Simulation summary

formula	system	functional	remark	result
TiN(001)/a-Al₂O₃/TiN(001) stack	added O atom (bonded to 2 Al at 1.86 to 1.91 Å and 1 Ti at 1.97 Å; 1.9 Å into the amorphous Al2O3 from the electrode's outer plane) at interstitial O (1.9 Å into the amorphous Al2O3 from the electrode's outer plane) in a stack	LAK ΔSCF on r²SCAN geometries	atoms' shifts narrowly missed their lab check; one small model of the interface; the stack has a lower, rebuilt form; includes a wider rearrangement of the stack; the shift's zero is unsure by a few tenths of an eV	ΔBE(O 1s) vs. the defect-free a-Al₂O₃ average at 3–5.5 Å from the metal -2.23 eV
SiO₂(101) (α-cristobalite, 4.9 single silanols/nm²)	band of the O-H stretch of weakly hydrogen-bonded OH bonded to Si (2 modes per cell) at the reacting site before the step Zn-O-H* + HfCl4 → Zn-O-HfCl3* + HCl (earlier: ZnMe2 binds at O-H and loses Me as CH4, then H2O replaces the grafted group's Me with OH, releasing CH4), lateral cell size 1.6 nm²	rev-vdW-DF2	-	average length of the stretching bonds 0.981 Å
amorphous In-Ga oxide (In:Ga = 1:5)	Ga atom (bonded to 5 O at 1.86 to 2.02 Å) (the highest in coupling of 3 such), defect-free, quenched sample 7	DFT (r2SCAN)	such values missed their lab check; a learned potential made the glass	⁷¹Ga quadrupole coupling C_Q (eQV_zz/h) 13.5 MHz; EFG asymmetry parameter η 0.39
V_O in a-In-Ga-Zn-O (In:Ga:Zn = 1:3:6)	154-atom supercell, sample 8	DD-PBE0 + transition-state theory with r²SCAN prefactors	a learned potential made the glass; not checked against measurements	log₁₀(D₀ / cm² s⁻¹) for charge state +2, 100–400 °C -1.1